Computed values

[PBE+D3(BJ)] Ba2SeS (space group P4/mmm) (remark: doubtful: it includes the strain energy of another functional's geometry): energy of mixing from BaS and BaSe in the Fm-3m structure = 13.05 meV/atom